Simulation summary

HSE06 ΔSCF on r2SCAN+rVV10 geometries run on beta-Si3N4 (0001) (clean surface), surface Si atom (bonded to 3 N, and to C of the adsorbate; 0.2 Å below the adsorbate-free surface's top heavy atom) beside intact adsorbed GaEt3, surface concentration Γ = 0.67 nm⁻² (remark: its lab check passed, but had no case like this; the surface is metastable, as it has a lower form; partly dissociated, with a bond stretched by over 18%; at best metastable, as a reacted form is lower) finished: core-level Si 2p3/2 binding energy (from the vacuum level of the adsorbate-free surface, calibrated to one measured line) = 106.13 eV, core-level Si 2p3/2 binding-energy shift (relative to the substrate's own line) = -0.68 eV
r2SCAN ΔSCF on r2SCAN+rVV10 geometries run on Si(100)-(2×1) with the dangling bond of every dimer atom saturated by one Cl, Si atom (in F2Si; bonded to 2 F, and to Cl and Si of the surface) of reacted SiF2 (turned into ClF2Si (with Cl from the slab, on Si)), surface concentration Γ = 0.85 nm⁻² (remark: its lab check passed, but had no case like this; other products may be lower) finished: core-level Si 2p3/2 binding energy (from the vacuum level of the adsorbate-free surface, calibrated to one measured line) = 108.07 eV, core-level Si 2p3/2 binding-energy shift (relative to the substrate's own line) = 3.15 eV, initial-state part of the Si 2p3/2 shift (relative to the substrate's own line) = 1.68 eV, final-state (screening) part of the Si 2p3/2 shift (relative to the substrate's own line) = 1.47 eV
HSE06 ΔSCF on r2SCAN+rVV10 geometries run on uncovered (100) face of Si0.5Ge0.5, reconstructed into asymmetric dimers with primitive (2×2) periodicity, surface Si atom (bonded to 2 Si and Ge, and to Cl of the adsorbate; 0.7 Å below the adsorbate-free surface's top heavy atom) beside intact adsorbed ZrCl4, surface concentration Γ = 0.82 nm⁻² (remark: its lab check passed, but had no case like this; one random arrangement of the alloy) finished: core-level Si 2p3/2 binding energy (from the vacuum level of the adsorbate-free surface, calibrated to one measured line) = 104.96 eV, core-level Si 2p3/2 binding-energy shift (relative to the substrate's own line) = 0.74 eV
HSE06 ΔSCF on r2SCAN+rVV10 geometries run on ZrO2(-111) (monoclinic, hydroxylated, bridging OH at 4.5 nm⁻²), Si atom (bonded to H and 3 C) of intact adsorbed SiHMe3, surface concentration Γ = 0.75 nm⁻² (remark: its lab check passed, but had no case like this) finished: core-level Si 2p3/2 binding energy (from the vacuum level of the adsorbate-free surface, calibrated to one measured line) = 105.49 eV